DFT results

| compound | case | theory | remark | result |
|---|---|---|---|---|
| dissociation of adsorbed (CH3)2NNH2 into CH3N(CH2)NH2* and H* on Ru(0001) bearing 1.3 2,4-dimethylpentadienyl per nm² | 1.59 nm² cell, dmpd: 2,4-dimethylpentadienyl | harmonic transition-state theory on r2SCAN+rVV10//rev-vdW-DF2 | the same calculation in rev-vdW-DF2 missed its lab check on clean surfaces' barriers; may be too fast, as any rise to the separated fragments isn't counted | lg(k_fwd/s⁻¹) at 200 °C 7.4; lg(k_fwd/s⁻¹) at 300 °C 8.3; lg(k_fwd/s⁻¹) at 400 °C 9.0 |
| surface reaction Ir(hfac)(CO)2* -> Ir(CF3C(O)CC(CF3)O)(CO)2* + H* over the (211) facet of Ir precovered with 7.7 O per nm² | 1.82 nm² cell, hfac: hexafluoroacetylacetonate | harmonic transition-state theory on r2SCAN+rVV10//rev-vdW-DF2 | the same calculation in rev-vdW-DF2 missed its lab check on clean surfaces' barriers; the barrier may be far too high, as the path may not begin at the reactant's lowest pose; may be too fast, as any rise to the separated fragments isn't counted | lg(k_fwd/s⁻¹) at 200 °C -12.2; lg(k_fwd/s⁻¹) at 300 °C -7.9; lg(k_fwd/s⁻¹) at 400 °C -4.9; log10 γ (reaction probability per gas-phase collision with the surface, no blocking by the layer, 300 °C) -9.6 |
| the reaction (CH3)3CNH2* → CH3C(CH2)(CH3)NH2* + H* on Rh(111) precovered with 1.9 acac per nm² | 1.57 nm² cell, acac: acetylacetonate | harmonic transition-state theory on r2SCAN+rVV10//rev-vdW-DF2 | the same calculation in rev-vdW-DF2 missed its lab check on clean surfaces' barriers; the slab's lower magnetic state isn't used; may be too fast, as any rise to the separated fragments isn't counted | lg(k_fwd/s⁻¹) at 200 °C 7.3; lg(k_fwd/s⁻¹) at 300 °C 8.2; lg(k_fwd/s⁻¹) at 400 °C 8.9 |